DFT results

| formula | space group | theory | smallest principal value of the phonon-limited resistivity tensor at room temperature with spin-orbit coupling (SOC) [uOhm cm] | maximum-to-minimum directional resistivity ratio including the spin-orbit interaction | Ziman electron-phonon resistivity at 77 K with SOC [uOhm cm] | relative temperature coefficient of the electron-phonon resistivity, d(ln ρ)/dT, at room temperature with spin-orbit coupling (SOC) [% per K] | Drude scattering time τ at room temperature (with SOC) [fs] | ħω_p (PBEsol+SOC) [eV] |
|---|---|---|---|---|---|---|---|---|
| tetragonal Mo$_{2}$Nb | I4/mmm, no. 139 | DFT-PBEsol | 4.44 | 1.22 | 0.49 | 0.384 | 18.7 | 7.45 |